Simulation summary

When the bond-breaking step CH₃OH* → CH₂OH* + hydrogen adatom on iridium (111) with a preadsorbed CO density of 3.9 nm⁻² (1.03 nm² cell) is calculated with optB88-vdW//rev-vdW-DF2 (remark: the same calculation in rev-vdW-DF2 missed its lab check on clean surfaces' barriers; any barrier to entering the layer is left out), the transition-state level on the energy profile, with the gas-phase reactant as zero is 0.36 eV. When CH₃CH(CH₃)OH* dissociation to CH₃CH(CH₂)OH* + H* on O/Ru(0001) with 9.8 O atoms/nm² (1.02 nm² cell) is calculated with RPBE//rev-vdW-DF2 (remark: the barrier may be too high, as the path starts above the reactants' lowest state; any barrier to entering the layer is left out), the transition-state level on the energy profile, with the gas-phase reactant as zero is 1.10 eV. We ran optB88-vdW//rev-vdW-DF2 on the bond-breaking step CH₃CH₂I* → C₂H₅* + iodine adatom on molybdenum (110) with a preadsorbed C₆H₆ density of 1.7 nm⁻² (1.75 nm² cell) (remark: the same calculation in rev-vdW-DF2 missed its lab check on clean surfaces' barriers; any barrier to entering the layer is left out; further bonds break past the saddle) and found that its transition-state level on the energy profile, with the gas-phase reactant as zero is -1.33 eV. We ran RPBE//rev-vdW-DF2 on Si₂Cl₆(ads) → SiCl₂SiCl₃(ads) + Cl(ads) on Si-terminated tetragonal MoSi₂(112), (CH₃)₃CN-precovered at 2.4 nm⁻² (1.65 nm² cell) (remark: the barrier may be too low, as DFT didn't follow the whole path) and found that its transition-state level on the energy profile, with the gas-phase reactant as zero is 1.21 eV. When the reaction (CH3)2NNH2* → CH3N(CH2)NH2* + H* on Rh(111) precovered with 9.9 CO per nm² (1.01 nm² cell) is calculated with RPBE//rev-vdW-DF2 (remark: the layer rearranges into a higher form than its reference, and a lower one may exist; any barrier to entering the layer is left out), the transition-state level on the energy profile, with the gas-phase reactant as zero is 1.46 eV. We ran RPBE//rev-vdW-DF2 on the reaction Cu(hfac)(cod)* → Cu(CF3C(O)CC(CF3)O)(cod)* + H* on Al-terminated θ-CuAl2(001) precovered with 3.8 C2H5 per nm² (1.83 nm² cell, cod: 1,5-cyclooctadiene, hfac: hexafluoroacetylacetonate) (remark: the surface itself rearranges; the layer rearranges into a higher form than its reference, and a lower one may exist) and found that its transition-state level on the energy profile, with the gas-phase reactant as zero is 3.86 eV. We ran optB88-vdW//rev-vdW-DF2 on RhF₆(ad) → RhF₅(ad) + F(ad) on Al/Rh-terminated RhAl(110) precovered with CH₃CH(CH₂)CH₃ at 3.0 × 10¹⁴ cm⁻² (1.01 nm² cell) (remark: the same calculation in rev-vdW-DF2 missed its lab check on clean surfaces' barriers; further bonds break past the saddle) and found that its transition-state level on the energy profile, with the gas-phase reactant as zero is -8.22 eV. We ran RPBE//rev-vdW-DF2 on the reaction Ni(iPr-dad)2* → Ni(iPr-dad)* + iPr-dad* on Ni/Si-terminated NiSi(111) precovered with 3.9 Cl per nm² (1.54 nm² cell, iPr-dad: 1,4-diisopropyl-1,4-diazabutadiene) (remark: the search may have missed a lower arrangement of the layer) and found that its transition-state level on the energy profile, with the gas-phase reactant as zero is 1.95 eV.